DFT results

ωB97M-V//ωB97X-D3(BJ) gives the gas-phase dissociative ionization e⁻ + SiF2BrI → SiFBrI + F⁺ + 2 e⁻ (remark: not checked against measurements) a minimum energy thermochemically required for the reaction at 0 K of 23.98 eV. r2SCAN-D4//ωB97X-D3(BJ) predicts that the gas-phase ion-pair formation e⁻ + GeMe3(OSiH3) → GeMe2(OSiH3)⁺ + CH3⁻ + e⁻ (remark: not checked against measurements) has a minimum energy thermochemically required for the reaction at 0 K of 9.87 eV. r2SCAN-D4//ωB97X-D3(BJ) predicts that the gas-phase ion-pair formation e⁻ + MgS → Mg⁺ + S⁻ + e⁻ (remark: not checked against measurements) has a minimum energy thermochemically required for the reaction at 0 K of 7.57 eV. CCSD(T)//ωB97X-D3(BJ) gives the gas-phase ion-pair formation e⁻ + dmbd → CH3C(CH2)C(CH)CH3⁺ (rearranged) + H⁻ + e⁻ (parent molecule: 2,3-dimethyl-1,3-butadiene) (remark: not checked against measurements) a minimum energy thermochemically required for the reaction at 0 K of 10.36 eV. B2GP-PLYP-D3(BJ)//ωB97X-D3(BJ) gives the loss of Cl⁻ from BHCl on gas-phase electron attachment to leave neutral BH (remark: not checked against measurements) a minimum energy thermochemically required for the reaction at 0 K of 0.99 eV. CCSD(T)//ωB97X-D3(BJ) gives the gas-phase dissociative ionization e⁻ + BF(NH2)2 → BF(NH2)⁺ + NH2 + 2 e⁻ (remark: not checked against measurements) a minimum energy thermochemically required for the reaction at 0 K of 12.74 eV. ωB97M-V//ωB97X-D3(BJ) gives the gas-phase dissociative electron attachment e⁻ + Si(nPr)Cl → SiCl⁻ + nPr (remark: not checked against measurements) a minimum energy thermochemically required for the reaction at 0 K of 1.92 eV. B2GP-PLYP-D3(BJ)//ωB97X-D3(BJ) gives the gas-phase dissociative ionization e⁻ + Zr(NMe2)(OH) → Zr(OH) + NMe2⁺ + 2 e⁻ (remark: not checked against measurements; a ground state's spin is unsure; spin-contaminated; the ion is taken intact, though it has a lower isomer) a minimum energy thermochemically required for the reaction at 0 K of 12.63 eV. ωB97M-V//ωB97X-D3(BJ) predicts that the gas-phase dissociative electron attachment e⁻ + Hf(NMe2)2(OiPr) → Hf(NMe2)(OiPr) + NMe2⁻ (remark: not checked against measurements) has a minimum energy thermochemically required for the reaction at 0 K of 3.17 eV. CCSD(T)//ωB97X-D3(BJ) gives the gas-phase dissociative ionization e⁻ + MgMe(OH) → Mg(OH) + CH3⁺ + 2 e⁻ (remark: not checked against measurements) a minimum energy thermochemically required for the reaction at 0 K of 12.55 eV. PBE0-D3(BJ)//ωB97X-D3(BJ) predicts that the gas-phase ion-pair formation e⁻ + RuF → Ru⁺ + F⁻ + e⁻ (remark: not checked against measurements; an atom's spin-orbit lowering may be too small) has a minimum energy thermochemically required for the reaction at 0 K of 8.29 eV. PBE0-D3(BJ)//ωB97X-D3(BJ) predicts that the EI fragmentation AlH(SH) + e⁻ → [SH]⁺ + AlH + 2e⁻ (gas phase) (remark: not checked against measurements) has a minimum energy thermochemically required for the reaction at 0 K of 13.13 eV.